{"compound": "Cs2SrSn2Se4", "space_group": "C2/m", "method": "SCAN", "remark": "doubtful: it includes the strain energy of another functional's geometry", "formation energy per atom [eV/atom]": -1.2}
{"compound": "PdCoSi2", "space_group": "P2_1", "method": "PBEsol", "formation energy per atom [eV/atom]": -0.5}
{"compound": "Lu3Pd6Ag2Au", "space_group": "C2/m", "method": "MS-B86bl", "remark": "doubtful: it includes the strain energy of another functional's geometry", "formation energy per atom [eV/atom]": -0.8}
{"compound": "BiAsO4", "space_group": "I41/a", "experimental value": "BiAsO4 (phase not stated): formation enthalpy = -795.21 kJ/mol (298.15 K)", "method": "PBEsol", "formation energy per atom [eV/atom]": -1.4}
{"compound": "Rh6As3P", "space_group": "Fmm2", "method": "vdW-DF-cx", "remark": "doubtful: it includes the strain energy of another functional's geometry", "formation energy per atom [eV/atom]": -0.4}
{"compound": "Zr2Ti3VC6", "space_group": "P4/mmm", "method": "PET-MAD-S 1.6 (machine-learned potential)", "formation energy per atom [eV/atom]": -0.9}
{"compound": "InGaSTe", "space_group": "P-3m1", "method": "r2SCAN+rVV10", "remark": "doubtful: it includes the strain energy of another functional's geometry", "formation energy per atom [eV/atom]": -0.5}
{"compound": "Ta2BeNb3", "space_group": "R-3m", "method": "PBEsol", "formation energy per atom [eV/atom]": 0.2}
{"compound": "In2AuSn2", "space_group": "P3m1", "method": "SOGGA", "formation energy per atom [eV/atom]": -0.1}
{"compound": "Ga4SnBi2Se", "space_group": "I-42m", "method": "vdW-DF-cx", "formation energy per atom [eV/atom]": 0.0}
{"compound": "Hg3S2Se", "space_group": "R3m", "method": "r2SCAN", "formation energy per atom [eV/atom]": -0.2}
{"compound": "CuV2Te4", "space_group": "C2/m", "method": "HSE06", "formation energy per atom [eV/atom]": -0.5}